Q: What does DFT-r2SCAN give for Fe8Ga (P-3m1)?
A: The average volume per atom is 11.8 A^3/atom.

Task: estimate the HSEsol result for BiCu12Cd5InGe5Te24 (C2).
Answer: average volume per atom 28.5 A^3/atom